Simulation summary

Compound & Space group & Case & Functional & Remark & Initial-state Hf 4f binding-energy shift from the perfect crystal (one atom 2.0 Å from the defect's centre) [eV] & Initial-state Hf 4f binding-energy shift from the perfect crystal (one atom 2.2 Å from the defect's centre) [eV] & Initial-state Hf 4f binding-energy shift from the perfect crystal (one atom 2.6 Å from the defect's centre) [eV] & Initial-state Hf 4f binding-energy shift from the perfect crystal (one atom 3.4 Å from the defect's centre) [eV] & Initial-state Hf 4f binding-energy shift from the perfect crystal (one atom 4.0 Å from the defect's centre) [eV] & Initial-state Hf 4f binding-energy shift from the perfect crystal (one atom 4.2 Å from the defect's centre) [eV] \\
\hline
monoclinic HfO2 & P21/c & S on O's site next to interstitial F, charge +1, on the O site with 3 Hf at 2.04 to 2.14 Å & DFT-r2SCAN & such values missed their lab check, which had only other elements; the frozen core may make Hf's shifts 10 to 20% too large & 0.35 & 0.49 & 0.54 & 0.25 & 0.28 & 0.42 \\